According to r2SCAN+rVV10, C15 ZrW2 has an energy of formation of -0.1 eV/atom.

According to r2SCAN+rVV10, Ca3Pd2 (R-3) has an energy of formation of -0.6 eV/atom.

At the r²SCAN level, Y3Cu2Ga (Cmcm) shows an energy of formation of -0.4 eV/atom.

According to r²SCAN, Cu2IrGa (P4/mmm) has an energy of formation of -0.2 eV/atom.

According to r2SCAN+rVV10, C4P2F12 (P21/c) has an energy of formation of -1.5 eV/atom.

At the r2SCAN+rVV10 level, Ca3In2Cl8 (C2/m) shows an energy of formation of -2.2 eV/atom.

According to r2SCAN+rVV10, BaPb3Te4 (R-3m) has an energy of formation of -0.9 eV/atom.

According to B3LYP, PbZn15O16 (Cm) has an energy of formation of -1.6 eV/atom.

At the r²SCAN level, Li3Sr2Sn5 (Ibam) shows an energy of formation of -0.5 eV/atom.

According to r²SCAN, Bi8CoV7O32 (P1) has an energy of formation of -2.0 eV/atom.

At the r²SCAN level, Be26FeSe27 (F-43m) shows an energy of formation of -0.9 eV/atom.

According to HSE, TlV4O8 (Cm) has an energy of formation of -2.4 eV/atom.

According to r²SCAN, LuNiGa4 (Cmcm) has an energy of formation of -0.5 eV/atom.

At the r2SCAN+rVV10 level, CaNiIn2 (Cmcm) shows an energy of formation of -0.4 eV/atom.

At the r2SCAN+rVV10 level, FeCo5 (Cmmm) shows an energy of formation of 0.0 eV/atom.

According to r2SCAN+rVV10, Na2MgSnS4 (I-4) has an energy of formation of -1.2 eV/atom.